Computed values

At the hybrid DFT (HSE06) level, BiSrBS4 (C2/m, #12) (+2.4% (100) biaxial strain) shows a calculated band gap of 2.67 eV.
According to DFT (r2SCAN), ordered Ag2AuTa0.5Nb0.5Se1.5S2.5 (Pm, #6) has a density of 5.560 g/cm³, a mean distance to the nearest neighbour of 2.432 Å, a lattice constant a of 5.926 Å, a lattice constant b of 8.851 Å, a lattice constant c of 8.523 Å and a β of the conventional cell of 90.90 °.
According to HSE12, AlW3 (Pm-3n, #223) has a density of states within about 0.2 eV of the Fermi level of 0.271 states/eV per atom.
According to PET-OMat-S (machine-learned potential), chalcopyrite ZnSiP2 (I-42d, #122) (under uniaxial strain of -0.8% in the [100] direction) has an energy relative to the unstrained cell of 0.397 meV/atom and a uniaxial stress, positive in tension of -0.815 GPa.